Simulation summary

## B2NP (Pmc2_1)
PBEsol results
bulk modulus: 235 GPa

## Sc2BiTe (R-3m)
BEEF-vdW results
bulk modulus: 54 GPa

## Ga2Al2La3 (Immm)
HSE06 results
bulk modulus: 54 GPa

## Ni4GeSi3 (Pmn2_1)
SevenNet-l3i5 (machine-learned potential) results
bulk modulus: 173 GPa

## Mo2Nb2CN3 (P2/m)
PBEsol results
bulk modulus: 356 GPa

## Ge4SSe3 (P2_1/m)
rVV10 results
bulk modulus: 29 GPa

## CdPb2Te3 (Immm)
PET-OMat-S (machine-learned potential) results
bulk modulus: 39 GPa

## SnHg2Cu4GeS8 (Amm2)
PET-OMat-S (machine-learned potential) results
bulk modulus: 64 GPa

## CuPd2Ni2 (Cmcm)
PBEsol results
bulk modulus: 200 GPa

## Nb12Ti2Ta (I4/m)
PBEsol results
bulk modulus: 174 GPa

## K4MgCdSn2 (P-6m2)
PET-MAD-S 1.6 (machine-learned potential) results
bulk modulus: 14 GPa

## V2Co5Ni (I4/mmm)
SevenNet-l3i5 (machine-learned potential) results
bulk modulus: 232 GPa

## RaI4 (P-1)
PBEsol results
bulk modulus: 13 GPa

## Zn3Mg2Se4Te (R3m)
PBEsol results
bulk modulus: 53 GPa

## Zn4SiGe3As8 (C2)
SevenNet-l3i5 (machine-learned potential) results
bulk modulus: 58 GPa

## K2RbFrBr3Cl (Pm)
r2SCAN results
bulk modulus: 15 GPa